DFT results

Compound & Space group & Case & Functional & Remark & Pair association energy (negative favors association) [eV] \\
\hline
V4SO7 & #44 & dopant pair: middle & hybrid DFT (HSE06) & doubtful: it includes the strain energy of another functional's geometry & -2.487 \\
Hg7MnS8 & #42 & near configuration & hybrid DFT (HSE06) & doubtful: it includes the strain energy of another functional's geometry & -0.008 \\
Ba4Te2PS7 & P1 & far pair & DFT (r2SCAN) & doubtful: the reference from which the result counts may be unsound & -2.341 \\
Mn2ZnGa9 & Cm & close pair & DFT (r2SCAN) & doubtful & 0.018 \\